First-principles data

tungsten rhodium phosphide W23Rh48P (space group Pm), non-spin-polarized by DFT-r2SCAN -> atomic volume 14 A^3/atom
Zr-Au-In compound ZrAuIn (space group F-43m) by DFT-r2SCAN -> atomic volume 23 A^3/atom
Ni2CeGeN (space group Cmcm) by DFT-r2SCAN -> atomic volume 14 A^3/atom
Th2Sb3Se (space group P4mm) by r2SCAN+rVV10 -> atomic volume 28 A^3/atom